Y5Au2Sn (I4/mcm) | r2SCAN meta-GGA | resistivity times mean free path along worst axis: 32.6 ×10⁻¹⁶ Ω m²
MgZrIr (Pnma, orthorhombic) | r2SCAN meta-GGA | resistivity times mean free path along worst axis: 21.1 ×10⁻¹⁶ Ω m²